Computed values

With r2SCAN+rVV10 with HSE06 band edges, we obtain for the SrMoO₄(001)/Sb₂S₃(100) heterojunction a VBO (film relative to the substrate) of -2.45 eV and a CBO (film relative to the substrate) of 0.948 eV.